{"formula": "Al2AsSb", "sg": "R3m", "xc": "DFT (PBEsol)", "hole effective mass (harmonic mean over directions) [m_0]": 0.169}
{"formula": "CaMgTe2", "sg": "P3m1", "xc": "LAK", "remark": "doubtful", "hole effective mass (harmonic mean over directions) [m_0]": 1.296}
{"formula": "GaAlInP2As", "sg": "Cm", "xc": "DFT (PBEsol)", "hole effective mass (harmonic mean over directions) [m_0]": 0.191, "G_VRH [GPa]": 39.41, "modulus of elasticity (Hill average) [GPa]": 100.3, "maximum zone-centre phonon frequency ω_max of the modelled cell [cm^-1]": 424.0, "mixing energy relative to GaAl2P2As and GaIn2P2As in the Cm structure [meV atom⁻¹]": 9.496, "isotropic Poisson ratio (VRH)": 0.273}
{"formula": "SnGeS4", "sg": "I41/a", "case": "sheet, 1-layer", "xc": "DFT-LDA", "remark": "doubtful", "hole effective mass (harmonic mean over directions) [m_0]": 0.681}
{"formula": "BiSbSeS2", "case": "sheet", "xc": "DFT (PBE)", "hole effective mass (harmonic mean over directions) [m_0]": 1.761, "ΔE_mix vs. isostructural 2D BiSbS3 and 2D BiSbSe3 [meV atom⁻¹]": 4.752}
{"formula": "indium monobromide (InBr)", "sg": "Cmcm", "case": "sheet, layer count 3", "xc": "rev-vdW-DF2", "hole effective mass (harmonic mean over directions) [m_0]": 0.240}
{"formula": "Hf2ZrS4Se2", "sg": "C2/m", "xc": "r2SCAN+D3(BJ)", "hole effective mass (harmonic mean over directions) [m_0]": 0.716}
{"formula": "rhombohedral moly disulfide", "case": "sheet, layer count 3", "xc": "PBE+D3(BJ)", "hole effective mass (harmonic mean over directions) [m_0]": 0.750}
{"formula": "HfGeSi4N8", "sg": "Pm", "xc": "GFN1-xTB (tight binding)", "hole effective mass (harmonic mean over directions) [m_0]": 2.960, "G_VRH [GPa]": 32.17, "modulus of elasticity (Hill average) [GPa]": 90.27, "maximum zone-centre phonon frequency ω_max of the modelled cell [cm^-1]": 991.7, "isotropic Poisson ratio (VRH)": 0.403, "polycrystalline longitudinal sound velocity [km s⁻¹]": 6.573}
{"formula": "ScInGa2O6", "sg": "R3", "xc": "DFT (PBEsol)", "remark": "doubtful", "hole effective mass (harmonic mean over directions) [m_0]": 1.821}
{"formula": "SnSi2Ge3N8", "sg": "Pm", "xc": "r2SCAN meta-GGA", "hole effective mass (harmonic mean over directions) [m_0]": 1.442, "mixing energy relative to SnGe5N8 and SnSi5N8 in the Pm structure [meV atom⁻¹]": -2.761}
{"formula": "BaSr3F4Cl4", "sg": "I4mm", "xc": "DFT (PBE)", "hole effective mass (harmonic mean over directions) [m_0]": 2.100, "G_VRH [GPa]": 20.64, "modulus of elasticity (Hill average) [GPa]": 53.75, "maximum zone-centre phonon frequency ω_max of the modelled cell [cm^-1]": 310.0, "mixing energy relative to SrFCl and BaFCl in the P4/nmm structure [meV atom⁻¹]": 9.088, "isotropic Poisson ratio (VRH)": 0.302}
{"formula": "ZrPtS2Se2", "sg": "Pm", "xc": "DFT (PBE)", "hole effective mass (harmonic mean over directions) [m_0]": 0.702}
{"formula": "Ag2AlInCl8", "sg": "P-1", "xc": "DFT-LDA", "remark": "doubtful", "hole effective mass (harmonic mean over directions) [m_0]": 2.021}
{"formula": "CuAg3Br4", "sg": "P-43m", "xc": "PW91", "hole effective mass (harmonic mean over directions) [m_0]": 0.630}
{"formula": "GeSi2N4", "sg": "P21/m", "xc": "rev-vdW-DF2", "hole effective mass (harmonic mean over directions) [m_0]": 1.090}